DFT results

| Crystal | Case | Method | Remark | Transition level above valence band of In0.5Ga0.5As (0/-1) [eV] |
|---|---|---|---|---|
| As dangling bond (backed by one Al, one Ga and one In) with added F near the interface of Al2O3 on As-terminated In0.5Ga0.5As(001) | 1.1 Å deep in In₀.₅Ga₀.₅As, interface 1, top As-terminated In₀.₅Ga₀.₅As(001)/Al₂O₃ interface | TASK | one site in one model; a lower structure may be missing; the passivant doesn't stay bonded at the defect; the defect moves or rebonds away from this site; the same calculation in HSE06 missed its lab check | 0.76 |